DFT results

According to PET-OMat-S (machine-learned potential), the Ta-Pt-Zn compound TaPt3Zn2 (#123) has a bulk modulus of 181 GPa.
According to MACE-MPA-0 (machine-learned potential), the Pd-Cu compound Pd2Cu3 (#12) has a bulk modulus of 143 GPa.